Relaxed structures from a DFT study of these cases:
- an N vacancy with added H near the interface of Al2O3 on GaN(0001)
- an N vacancy near the interface of Al2O3 on GaN(0001)

They can include metastable forms and reference structures, such as a clean host or a free molecule. Learned potentials proposed many of the starting structures, and made any amorphous part.

A periodic cell (Al52Ga75H5N74O79, charge -4), relaxed in r2SCAN:
285
Lattice="11.4785 0 0 -0.4415 11.47 0 -0.3313 -0.3754 23.6772" pbc="T T T"
N 7.863 5.49 0.011
N 0.792 10.086 0.01
N 8.738 2.452 0.09
N 2.525 3.999 0.066
N 10.953 4.783 0.108
N 4.752 6.259 0.145
N 6.963 8.55 0.132
N 6.54 0.172 0.215
N 0.334 1.686 0.169
N 1.686 7.057 0.228
N 3.911 9.365 0.177
N 10.044 7.832 0.273
N 9.154 10.886 0.271
Ga 5.157 1.483 0.669
Ga 2.156 2.185 0.697
Ga 7.353 3.734 0.673
Ga 4.314 4.462 0.74
Ga 2.542 10.627 0.736
Ga 10.473 3.003 0.762
Ga 1.224 5.239 0.793
Ga 9.573 6.002 0.795
Ga 6.558 6.746 0.765
Ga 3.482 7.569 0.806
Ga 0.343 8.356 0.819
Ga 5.675 9.829 0.823
Ga 10.968 11.338 0.791
Ga 8.298 0.731 0.85
Ga 8.683 9.081 0.882
N 5.18 1.445 2.654
N 2.104 2.199 2.661
N 10.49 2.969 2.708
N 7.387 3.731 2.667
N 4.305 4.487 2.692
N 1.219 5.261 2.727
N 9.599 6.016 2.736
N 6.53 6.789 2.717
N 3.437 7.564 2.736
N 0.345 8.333 2.748
N 2.535 10.627 2.691
N 10.944 11.376 2.73
N 8.281 0.693 2.773
N 8.715 9.092 2.8
N 5.651 9.859 2.752
Ga 3.426 0.938 3.348
Ga 5.632 3.217 3.343
Ga 4.763 6.268 3.347
Ga 6.501 0.189 3.377
Ga 0.346 1.698 3.362
Ga 8.716 2.486 3.379
Ga 2.546 3.973 3.351
Ga 10.927 4.747 3.377
Ga 7.832 5.499 3.372
Ga 1.667 7.045 3.375
Ga 10.05 7.801 3.386
Ga 6.951 8.568 3.416
Ga 3.868 9.364 3.36
Ga 0.791 10.115 3.394
Ga 9.173 10.884 3.407
N 6.509 0.185 5.325
N 3.416 0.937 5.307
N 0.337 1.692 5.318
N 8.722 2.468 5.335
N 5.629 3.227 5.304
N 2.54 3.977 5.3
N 10.916 4.744 5.319
N 7.833 5.517 5.324
N 4.761 6.279 5.286
N 1.657 7.039 5.308
N 10.046 7.801 5.327
N 3.868 9.371 5.298
N 0.779 10.107 5.33
N 6.957 8.585 5.356
N 9.173 10.876 5.353
Ga 4.299 4.509 5.947
Ga 1.208 5.25 5.946
Ga 3.438 7.571 5.907
Ga 11.384 -0.09 5.999
Ga 8.278 0.678 5.983
Ga 5.175 1.451 5.967
Ga 2.094 2.206 5.984
Ga 10.494 2.962 5.986
Ga 7.39 3.739 5.975
Ga 9.599 6.023 5.982
Ga 6.51 6.795 5.977
Ga 0.333 8.316 5.966
Ga 8.74 9.082 5.997
Ga 5.626 9.872 5.978
Ga 2.54 10.625 5.98
N 3.442 7.593 7.804
N -0.086 -0.107 7.948
N 8.274 0.667 7.938
N 5.157 1.467 7.918
N 2.077 2.208 7.945
N 10.489 2.942 7.941
N 7.383 3.746 7.93
N 4.283 4.537 7.895
N 1.175 5.226 7.879
N 9.582 6.021 7.929
N 6.509 6.823 7.925
N 0.319 8.31 7.887
N 8.761 9.08 7.944
N 5.63 9.897 7.923
N 2.528 10.628 7.923
Ga 5.593 3.258 8.538
Ga 4.709 6.349 8.533
Ga 1.654 7.023 8.529
Ga 6.971 8.625 8.544
Ga 6.488 0.218 8.59
Ga 3.399 0.933 8.591
Ga 0.325 1.66 8.625
Ga 8.711 2.454 8.559
Ga 2.524 4.008 8.563
Ga 10.883 4.742 8.595
Ga 7.815 5.544 8.584
Ga 10.088 7.779 8.631
Ga 3.854 9.346 8.56
Ga 0.786 10.049 8.617
Ga 9.185 10.871 8.591
H 2.18 7.708 9.891
N 3.359 0.977 10.549
N 8.684 2.45 10.498
N 5.563 3.309 10.477
N 2.507 4.062 10.52
N 7.742 5.564 10.548
N 4.644 6.435 10.469
N 7.003 8.687 10.48
N 3.932 9.501 10.489
N 9.207 10.881 10.542
N 6.467 0.32 10.554
N 0.307 1.614 10.617
N 10.753 4.675 10.554
N 10.13 7.742 10.578
N 0.818 9.975 10.56
Ga 1.07 5.44 10.97
Ga 10.434 2.899 11.143
Ga 7.35 3.742 11.058
Ga 4.283 4.647 11.078
Ga 6.426 6.911 11.095
Ga 8.831 9.077 11.099
Ga 5.67 9.972 11.081
Ga 8.276 0.673 11.193
Ga 5.075 1.577 11.205
Ga 2.06 2.278 11.155
Ga 2.525 10.632 11.184
Ga 9.513 6.026 11.256
Ga 3.307 7.799 11.265
Ga -0.486 11.211 11.267
Ga 0.702 7.98 11.365
H 8.335 0.622 12.728
O 1.045 4.929 12.845
O 7.288 3.354 12.895
O 4.782 4.835 12.929
O 6.638 7.385 12.872
O 5.42 10.02 12.92
O 4.637 2.06 13.019
O 1.816 2.359 13.017
O 4.023 7.573 12.982
O 9.088 8.983 12.953
O 10.38 2.937 13.107
O -0.216 10.709 13.094
O 2.6 10.854 13.101
O 9.036 6.104 13.157
O 0.161 7.824 13.384
Al 8.199 7.663 13.679
Al 5.6 3.383 13.765
Al 0.534 3.485 13.768
Al 5.39 8.4 13.837
Al 8.722 2.886 13.884
Al 4.055 6.111 13.948
Al 0.823 6.299 13.924
Al 4.195 10.844 13.945
Al 10.611 9.219 14.039
Al 1.159 11.186 14.284
Al 2.986 2.384 14.374
O 8.642 1.323 14.774
O 2.43 6.186 14.751
O -0.316 5.227 14.875
Al 9.338 5.711 14.923
O 6.984 8.603 14.897
O 5.521 0.486 14.99
O 4.14 3.648 15.014
O 4.308 9.415 15.01
O 0.409 0.827 15.113
O 9.558 7.591 15.15
O 3.045 0.778 15.233
O 8.955 3.994 15.197
O 5.097 6.818 15.155
O 9.473 10.238 15.237
Al 10.158 0.501 15.345
O 6.634 2.973 15.25
O 1.426 3.138 15.328
O 0.764 9.724 15.276
Al 7.011 1.168 15.587
O 7.529 5.912 15.732
Al 7.992 9.622 15.958
Al 6.515 7.304 16.169
Al 7.458 4.196 16.32
Al 4.48 0.846 16.489
Al 2.425 6.479 16.494
O 7.244 11.069 16.546
Al 0.678 1.971 16.578
Al -0.155 5.048 16.643
Al 4.349 3.97 16.735
Al 4.079 9.145 16.683
O 10.361 1.407 16.832
O 2.587 8.207 16.845
Al 0.997 9.133 16.89
O 9.739 5.808 17.005
O 0.775 6.443 16.967
Al 9.613 7.59 17.028
O 7.976 8.283 17.138
O 6.145 1.416 17.206
O 3.833 2.374 17.298
O 5.927 4.494 17.41
O 3.247 5.225 17.427
O 5.343 8.066 17.384
O 10.791 8.868 17.431
O -0.016 3.522 17.495
O 3.974 10.754 17.457
O 8.519 3.789 17.789
Al 9.605 2.442 18
Al 7.159 0.351 18.065
O 1.515 1.371 18.083
O 1.572 9.858 18.477
O 8.514 1.174 18.727
Al 9.07 5.338 18.701
Al 3.324 2.324 18.984
O 9.707 7.231 19.025
Al 5.073 7.673 19.085
Al 10.269 9.274 19.114
Al 1.532 -0.02 19.193
Al 5.898 4.632 19.232
O 5.914 10.786 19.243
O 2.137 3.672 19.319
O 8.682 10.114 19.326
O -0.628 10.999 19.289
Al 0.32 3.456 19.376
O 10.724 4.952 19.436
Al 2.931 5.316 19.363
O 4.652 6.008 19.429
O 3.75 8.814 19.41
Al 4.095 10.655 19.352
O 10.582 2.177 19.496
O 1.691 6.642 19.481
O 3.402 0.603 19.586
Al 1.951 8.446 19.649
Al 9.868 0.484 19.661
O 4.812 3.263 19.681
O 7.549 5.209 19.701
Al -0.179 6.659 19.809
O 6.511 8.082 19.936
Al 7.122 9.674 19.852
O 0.131 8.498 20.071
O 1.582 -0.281 21.112
O 6.741 2.086 21.309
O 0.543 3.622 21.291
O 3.052 5.117 21.285
O 3.983 10.621 21.305
O 9.317 0.619 21.387
O 3.392 2.278 21.523
O 5.815 4.771 21.496
O 10.79 6.311 21.543
O 2.051 8.661 21.461
Al 5.245 2.928 21.562
O 8.972 3.849 21.556
O 7.246 9.756 21.618
Al 3.162 0.454 21.672
Al 7.613 5.129 21.657
O 8.028 6.919 21.71
O 4.827 7.64 21.716
O 10.02 9.259 21.704
Al 0.478 9.592 21.756
Al 8.351 2.127 21.887
Al 2.234 3.634 21.87
Al 10.614 4.512 21.915
Al 6.636 8.065 21.888
Al 4.48 5.89 21.969
Al 3.672 9.008 22.013
Al 9.635 7.522 22.13
Al 8.766 10.475 22.138
H -0.017 1.288 22.823
H 6.245 -0.23 22.871
H 1.35 6.707 22.885
N 3.094 0.505 23.626
N 5.26 2.862 23.614

A periodic cell (Al52Ga75H5N74O79, charge -3, net moment 1 μB), relaxed in r2SCAN:
285
Lattice="11.4785 0 0 -0.4415 11.47 0 -0.3313 -0.3754 23.6772" pbc="T T T"
N 7.861 5.489 0.019
N 0.792 10.085 0.016
N 8.738 2.45 0.095
N 2.525 3.998 0.069
N 10.952 4.781 0.106
N 4.751 6.258 0.148
N 6.963 8.55 0.136
N 6.539 0.17 0.219
N 0.334 1.684 0.172
N 1.685 7.057 0.231
N 3.91 9.363 0.178
N 10.043 7.83 0.276
N 9.153 10.885 0.273
Ga 5.157 1.48 0.672
Ga 2.156 2.185 0.697
Ga 7.353 3.733 0.674
Ga 4.313 4.462 0.74
Ga 2.542 10.624 0.736
Ga 10.473 3.003 0.762
Ga 1.222 5.238 0.791
Ga 9.574 6 0.793
Ga 6.557 6.745 0.765
Ga 3.482 7.568 0.805
Ga 0.342 8.354 0.82
Ga 5.673 9.827 0.823
Ga 10.965 11.335 0.792
Ga 8.298 0.729 0.851
Ga 8.683 9.08 0.882
N 5.18 1.443 2.657
N 2.105 2.196 2.66
N 10.492 2.966 2.707
N 7.388 3.729 2.668
N 4.306 4.486 2.692
N 1.22 5.258 2.724
N 9.601 6.014 2.735
N 6.531 6.788 2.716
N 3.437 7.562 2.734
N 0.346 8.332 2.747
N 2.535 10.625 2.691
N 10.945 11.374 2.729
N 8.282 0.691 2.773
N 8.716 9.091 2.799
N 5.652 9.857 2.752
Ga 3.426 0.936 3.348
Ga 5.633 3.215 3.342
Ga 2.547 3.971 3.349
Ga 4.763 6.267 3.345
Ga 6.502 0.186 3.376
Ga 0.347 1.696 3.361
Ga 8.718 2.484 3.378
Ga 10.928 4.746 3.375
Ga 7.833 5.498 3.37
Ga 1.668 7.043 3.373
Ga 10.051 7.8 3.385
Ga 6.952 8.566 3.415
Ga 3.868 9.362 3.359
Ga 0.792 10.113 3.394
Ga 9.173 10.882 3.406
N 6.509 0.184 5.321
N 3.416 0.937 5.303
N 0.338 1.691 5.314
N 8.723 2.467 5.33
N 5.631 3.226 5.3
N 2.541 3.975 5.294
N 10.916 4.743 5.314
N 7.834 5.516 5.319
N 4.762 6.278 5.281
N 1.658 7.038 5.303
N 10.047 7.8 5.322
N 3.868 9.37 5.294
N 0.78 10.106 5.327
N 9.174 10.875 5.349
N 6.958 8.584 5.352
Ga 4.3 4.508 5.943
Ga 1.209 5.249 5.944
Ga 3.438 7.57 5.906
Ga 11.386 -0.091 5.999
Ga 8.279 0.677 5.981
Ga 5.176 1.45 5.966
Ga 2.095 2.205 5.983
Ga 10.496 2.961 5.985
Ga 7.391 3.739 5.973
Ga 9.6 6.023 5.98
Ga 6.511 6.794 5.975
Ga 0.335 8.314 5.967
Ga 8.742 9.081 5.995
Ga 5.626 9.871 5.977
Ga 2.54 10.623 5.98
N 3.444 7.591 7.799
N -0.083 -0.108 7.945
N 8.276 0.666 7.931
N 5.159 1.466 7.912
N 2.08 2.206 7.939
N 10.491 2.94 7.935
N 7.386 3.745 7.923
N 4.286 4.535 7.887
N 1.177 5.222 7.871
N 9.585 6.02 7.923
N 6.512 6.821 7.918
N 0.323 8.308 7.885
N 8.763 9.079 7.939
N 5.631 9.895 7.917
N 2.53 10.627 7.92
Ga 5.596 3.257 8.534
Ga 4.711 6.348 8.53
Ga 1.656 7.017 8.538
Ga 6.973 8.624 8.542
Ga 6.49 0.216 8.588
Ga 3.401 0.932 8.59
Ga 0.327 1.66 8.625
Ga 8.714 2.454 8.558
Ga 2.527 4.007 8.561
Ga 10.886 4.742 8.592
Ga 7.818 5.543 8.582
Ga 10.09 7.778 8.63
Ga 3.854 9.343 8.559
Ga 0.788 10.046 8.618
Ga 9.187 10.87 8.59
H 2.193 7.729 9.885
N 6.471 0.32 10.546
N 3.361 0.98 10.545
N 8.686 2.451 10.493
N 5.567 3.31 10.469
N 2.51 4.063 10.514
N 10.757 4.679 10.548
N 7.745 5.565 10.542
N 4.647 6.435 10.463
N 7.004 8.687 10.475
N 3.933 9.503 10.486
N 9.209 10.883 10.537
N 0.31 1.618 10.613
N 10.132 7.745 10.574
N 0.82 9.98 10.56
Ga 1.075 5.446 10.961
Ga 10.437 2.903 11.142
Ga 7.353 3.744 11.057
Ga 4.286 4.646 11.076
Ga 6.428 6.911 11.094
Ga 8.832 9.08 11.098
Ga 5.672 9.973 11.079
Ga 8.277 0.675 11.19
Ga 5.08 1.578 11.2
Ga 2.064 2.281 11.158
Ga 2.529 10.636 11.184
Ga 9.515 6.027 11.254
Ga 3.309 7.798 11.258
Ga -0.485 11.216 11.268
Ga 0.694 7.993 11.369
H 8.336 0.622 12.726
O 1.043 4.944 12.836
O 7.291 3.357 12.891
O 4.78 4.833 12.924
O 6.638 7.388 12.868
O 5.42 10.021 12.916
O 4.65 2.052 13.008
O 1.815 2.374 13.018
O 4.021 7.572 12.974
O 9.088 8.987 12.951
O 10.379 2.944 13.102
O -0.216 10.716 13.094
O 2.6 10.857 13.098
O 9.038 6.107 13.151
O 0.16 7.832 13.378
Al 8.199 7.666 13.677
Al 5.6 3.379 13.76
Al 0.529 3.502 13.767
Al 5.388 8.401 13.833
Al 8.722 2.888 13.883
Al 4.054 6.111 13.944
Al 0.825 6.309 13.922
Al 4.197 10.847 13.94
Al 10.61 9.225 14.04
Al 1.16 11.188 14.288
Al 2.969 2.391 14.387
O 2.431 6.189 14.75
O 8.644 1.324 14.774
O -0.313 5.228 14.87
Al 9.338 5.712 14.917
O 6.985 8.603 14.895
O 5.521 0.486 14.99
O 4.138 3.647 15.009
O 4.306 9.417 15.005
O 0.411 0.826 15.123
O 9.56 7.59 15.147
O 3.041 0.781 15.233
O 6.635 2.975 15.247
O 8.958 3.996 15.196
O 5.096 6.82 15.15
O 9.473 10.239 15.239
O 1.418 3.143 15.331
O 0.763 9.722 15.276
Al 10.157 0.502 15.351
Al 7.012 1.169 15.585
O 7.531 5.914 15.731
Al 7.99 9.624 15.958
Al 6.515 7.305 16.165
Al 7.459 4.198 16.317
Al 4.48 0.846 16.486
Al 2.426 6.48 16.494
O 7.245 11.071 16.549
Al 0.673 1.975 16.584
Al -0.152 5.049 16.639
Al 4.348 3.971 16.731
Al 4.08 9.147 16.678
O 10.359 1.411 16.838
O 2.589 8.208 16.85
Al 0.997 9.13 16.891
O 9.743 5.808 17.012
O 0.776 6.444 16.965
Al 9.612 7.59 17.023
O 7.977 8.285 17.139
O 6.143 1.419 17.206
O 3.831 2.375 17.293
O 5.925 4.497 17.407
O 3.245 5.224 17.43
O 5.342 8.066 17.384
O 10.792 8.864 17.435
O -0.013 3.528 17.503
O 3.971 10.754 17.459
O 8.515 3.79 17.792
Al 9.595 2.44 18.007
Al 7.154 0.352 18.065
O 1.519 1.381 18.097
O 1.571 9.857 18.483
O 8.508 1.171 18.736
Al 9.068 5.338 18.705
Al 3.311 2.319 18.972
O 9.705 7.229 19.035
Al 5.072 7.672 19.083
Al 10.268 9.273 19.114
Al 1.53 -0.021 19.197
Al 5.895 4.628 19.224
O 5.911 10.785 19.245
O 2.135 3.672 19.334
O 8.684 10.112 19.343
O -0.628 10.999 19.294
Al 0.316 3.453 19.378
Al 2.928 5.316 19.364
O 4.65 6.007 19.439
O 3.749 8.812 19.425
Al 4.092 10.654 19.352
O 10.576 2.176 19.501
O 10.716 4.946 19.459
O 1.686 6.641 19.486
O 3.399 0.603 19.596
Al 9.865 0.482 19.665
O 4.807 3.261 19.684
O 7.543 5.204 19.707
Al 1.949 8.445 19.652
Al -0.182 6.659 19.815
O 6.507 8.081 19.941
Al 7.118 9.673 19.853
O 0.127 8.5 20.08
O 1.578 -0.28 21.123
O 6.736 2.079 21.322
O 0.54 3.61 21.301
O 3.047 5.12 21.293
O 3.983 10.622 21.314
O 9.318 0.619 21.395
O 3.396 2.278 21.541
O 5.811 4.766 21.511
O 2.047 8.659 21.468
Al 5.24 2.927 21.56
O 8.966 3.847 21.565
O 10.793 6.312 21.554
O 7.24 9.755 21.623
Al 3.163 0.453 21.673
Al 7.608 5.125 21.655
O 8.025 6.915 21.718
O 4.828 7.639 21.728
O 10.02 9.258 21.719
Al 0.475 9.591 21.756
Al 8.348 2.124 21.89
Al 2.234 3.633 21.868
Al 10.612 4.511 21.906
Al 6.634 8.064 21.887
Al 4.479 5.889 21.968
Al 3.671 9.006 22.009
Al 9.633 7.521 22.131
Al 8.762 10.473 22.137
H -0.017 1.286 22.828
H 6.244 -0.231 22.875
H 1.348 6.707 22.888
N 3.093 0.505 23.634
N 5.26 2.859 23.626

A periodic cell (Al52Ga75H5N74O79), relaxed in r2SCAN:
285
Lattice="11.4785 0 0 -0.4415 11.47 0 -0.3313 -0.3754 23.6772" pbc="T T T"
N 7.854 5.49 0.032
N 0.791 10.079 0.034
N 8.731 2.446 0.105
N 2.522 3.997 0.073
N 10.947 4.776 0.112
N 6.957 8.546 0.15
N 6.532 0.161 0.231
N 0.33 1.675 0.181
N 4.745 6.257 0.161
N 1.678 7.053 0.245
N 3.9 9.356 0.185
N 10.039 7.825 0.29
N 9.149 10.88 0.284
Ga 5.154 1.475 0.669
Ga 2.152 2.183 0.691
Ga 7.349 3.73 0.67
Ga 4.309 4.46 0.744
Ga 2.54 10.616 0.745
Ga 8.292 0.721 0.849
Ga 10.468 2.997 0.757
Ga 1.217 5.232 0.792
Ga 9.569 5.995 0.795
Ga 6.549 6.741 0.771
Ga 3.476 7.563 0.813
Ga 0.337 8.348 0.83
Ga 5.662 9.816 0.831
Ga 10.961 11.325 0.798
Ga 8.678 9.074 0.887
N 5.176 1.429 2.659
N 2.103 2.182 2.659
N 10.49 2.952 2.707
N 7.386 3.717 2.669
N 4.301 4.479 2.704
N 1.215 5.246 2.732
N 9.597 6.004 2.744
N 6.517 6.775 2.731
N 3.426 7.548 2.748
N 2.532 10.603 2.709
N 10.945 11.355 2.739
N 8.276 0.675 2.776
N 0.344 8.315 2.762
N 8.712 9.075 2.809
N 5.637 9.838 2.767
Ga 3.423 0.919 3.337
Ga 0.344 1.68 3.348
Ga 5.63 3.203 3.329
Ga 2.543 3.956 3.34
Ga 6.495 0.17 3.368
Ga 8.713 2.469 3.362
Ga 10.922 4.731 3.366
Ga 7.826 5.487 3.359
Ga 4.749 6.262 3.361
Ga 1.663 7.028 3.384
Ga 10.051 7.788 3.39
Ga 6.947 8.552 3.412
Ga 3.857 9.335 3.38
Ga 0.787 10.092 3.406
Ga 9.169 10.868 3.399
N 6.501 0.158 5.317
N 3.414 0.91 5.296
N 0.334 1.667 5.304
N 8.718 2.446 5.317
N 5.629 3.207 5.29
N 2.537 3.95 5.29
N 10.906 4.721 5.311
N 7.826 5.502 5.313
N 4.736 6.278 5.317
N 1.646 7.011 5.325
N 10.055 7.788 5.341
N 3.85 9.323 5.335
N 9.171 10.857 5.347
N 6.955 8.566 5.356
N 0.773 10.073 5.352
Ga 5.172 1.431 5.944
Ga 7.392 3.72 5.949
Ga 4.299 4.484 5.921
Ga 1.201 5.216 5.932
Ga 8.273 0.658 5.958
Ga 2.092 2.176 5.957
Ga 10.49 2.934 5.959
Ga 9.592 6.006 5.959
Ga 6.505 6.776 5.962
Ga 3.393 7.535 5.979
Ga 0.341 8.281 6.003
Ga 8.738 9.067 5.982
Ga 5.618 9.845 5.964
Ga 2.534 10.606 5.975
Ga 10.939 11.359 5.987
N 8.275 0.641 7.911
N 5.161 1.44 7.893
N 2.084 2.163 7.916
N 10.488 2.903 7.916
N 7.398 3.726 7.9
N 4.297 4.505 7.867
N 1.17 5.156 7.855
N 9.583 6.01 7.911
N 6.504 6.798 7.913
N 3.354 7.536 7.942
N 8.759 9.062 7.938
N 5.613 9.857 7.913
N 2.524 10.607 7.925
N -0.525 11.34 7.943
N 0.354 8.257 7.962
Ga 6.493 0.187 8.549
Ga 8.713 2.427 8.533
Ga 5.615 3.229 8.5
Ga 2.55 3.948 8.504
Ga 10.868 4.703 8.532
Ga 4.722 6.298 8.512
Ga 6.966 8.598 8.522
Ga 3.839 9.33 8.54
Ga 3.41 0.913 8.577
Ga 0.336 1.643 8.608
Ga 7.821 5.518 8.558
Ga 10.073 7.765 8.601
Ga 0.785 10.042 8.598
Ga 9.183 10.859 8.574
Ga 1.6 6.892 8.673
N 5.612 3.283 10.427
N 6.484 0.275 10.498
N 3.386 0.953 10.535
N 8.723 2.45 10.47
N 2.574 3.999 10.464
N 10.829 4.721 10.501
N 7.797 5.547 10.525
N 4.713 6.37 10.452
N 6.995 8.663 10.459
N 3.878 9.437 10.481
N 9.214 10.884 10.524
N 0.337 1.638 10.609
N 10.12 7.753 10.575
N 0.808 10.042 10.566
Ga 1.193 5.359 10.783
Ga 7.382 3.724 11.042
Ga 10.466 2.934 11.115
Ga 4.334 4.573 11.067
Ga 6.502 6.872 11.099
Ga 8.778 9.111 11.107
Ga 5.667 9.956 11.063
Ga 8.277 0.678 11.174
Ga 5.134 1.545 11.161
Ga 2.104 2.258 11.173
Ga 3.579 7.725 11.227
Ga 2.54 10.651 11.209
Ga -0.077 -0.173 11.288
Ga 9.542 6.004 11.271
Ga 0.32 8.356 11.379
H 1.969 7.818 11.595
H 8.318 0.609 12.706
O 1.075 5.153 12.687
O 4.793 1.956 12.94
O 7.327 3.373 12.868
O 4.803 4.792 12.9
O 6.639 7.386 12.861
O 9.087 8.992 12.937
O 5.389 10.008 12.883
O 1.851 2.542 13.011
O 4.021 7.534 12.978
O 10.407 3.035 13.051
O 9.068 6.133 13.137
O -0.223 10.715 13.082
O 2.585 10.842 13.101
O 0.177 7.9 13.239
Al 5.618 3.321 13.732
Al 0.524 3.68 13.718
Al 8.194 7.676 13.684
Al 8.75 2.917 13.865
Al 0.865 6.409 13.899
Al 5.383 8.405 13.852
Al 4.206 10.892 13.928
Al 4.095 6.059 13.95
Al 10.572 9.242 14.105
Al 1.153 11.171 14.314
Al 2.84 2.451 14.505
O 8.654 1.346 14.739
O 2.456 6.199 14.716
O -0.251 5.241 14.777
Al 9.368 5.734 14.917
O 6.993 8.623 14.88
O 5.528 0.497 15.005
O 4.123 3.642 14.984
O 4.311 9.44 14.988
O 0.417 0.82 15.145
O 5.115 6.828 15.137
O 9.638 7.637 15.11
O 3.026 0.799 15.216
O 6.648 2.996 15.226
O 8.991 4.019 15.174
O 0.723 9.667 15.247
O 9.453 10.272 15.236
O 1.351 3.198 15.32
Al 10.15 0.534 15.359
Al 7.024 1.192 15.585
O 7.565 5.951 15.679
Al 7.978 9.651 15.967
Al 6.533 7.319 16.168
Al 7.472 4.229 16.285
Al 4.491 0.866 16.49
Al 2.463 6.516 16.467
Al 0.64 2.007 16.608
Al -0.095 5.072 16.591
O 7.25 11.104 16.555
Al 4.358 3.988 16.718
Al 4.101 9.182 16.673
O 10.335 1.478 16.825
O 0.778 6.537 16.829
O 2.619 8.236 16.824
O 9.785 5.816 16.939
Al 0.993 9.089 16.884
Al 9.636 7.599 17.026
O 7.991 8.281 17.107
O 6.149 1.456 17.203
O 3.819 2.395 17.272
O 5.934 4.536 17.372
O 3.232 5.233 17.401
O 5.355 8.087 17.374
O 10.779 8.897 17.431
O 0.04 3.582 17.501
O 3.977 10.779 17.459
O 8.515 3.827 17.765
Al 9.552 2.457 18.026
Al 7.137 0.376 18.076
O 1.515 1.397 18.091
O 1.558 9.853 18.47
Al 9.076 5.356 18.688
O 8.495 1.185 18.754
Al 3.309 2.331 18.962
O 9.7 7.204 18.987
Al 5.071 7.686 19.076
Al 10.278 9.319 19.104
Al 1.536 -0.013 19.188
Al 5.897 4.642 19.201
O 2.143 3.683 19.344
O 5.906 10.799 19.251
O -0.628 11.033 19.29
Al 0.319 3.473 19.373
Al 2.924 5.33 19.362
O 4.646 6.016 19.417
O 1.664 6.648 19.443
O 3.742 8.82 19.423
O 8.685 10.123 19.356
Al 4.089 10.662 19.361
O 10.567 2.202 19.488
O 10.709 4.954 19.46
O 3.39 0.612 19.593
Al 1.937 8.451 19.65
Al 9.865 0.506 19.679
O 4.814 3.27 19.666
O 7.544 5.207 19.7
Al -0.2 6.666 19.82
O 6.501 8.097 19.945
Al 7.114 9.69 19.866
O 0.105 8.506 20.075
O 1.575 -0.281 21.129
O 6.728 2.077 21.334
O 0.538 3.617 21.303
O 3.038 5.14 21.295
O 3.971 10.624 21.322
O 9.325 0.629 21.41
O 3.403 2.285 21.547
Al 5.238 2.934 21.55
O 5.804 4.771 21.52
O 2.034 8.649 21.468
O 8.958 3.849 21.575
Al 7.602 5.129 21.645
O 10.782 6.319 21.558
O 7.238 9.762 21.637
Al 3.156 0.457 21.675
O 8.019 6.919 21.725
O 4.825 7.642 21.737
O 10.023 9.263 21.742
Al 0.471 9.592 21.765
Al 8.34 2.128 21.896
Al 2.234 3.643 21.861
Al 10.605 4.512 21.904
Al 6.629 8.069 21.89
Al 4.474 5.894 21.977
Al 3.659 9.003 22.009
Al 9.626 7.525 22.144
Al 8.762 10.477 22.144
H -0.023 1.273 22.837
H 6.237 -0.248 22.887
H 1.343 6.705 22.902
N 3.087 0.501 23.646
N 5.256 2.856 23.641
